monoclinic Tl2BeCl4 (space group P21/m) by HSE06 -> N_v*K* (electrons, HSE06) 1.9, effective mass m* of electrons along the axis of smallest mass from the HSE06 hybrid functional 0.528 m_0, maximum eigenvalue of the electron effective mass tensor at the HSE06 level 0.88 m_0, smallest HSE06-calculated vertical energy difference between the electron band and the next band near the CB edge 0.13 eV, assured electron complexity factor (HSE06) 1.9, assured electron density-of-states effective mass (HSE06) 0.98 m_0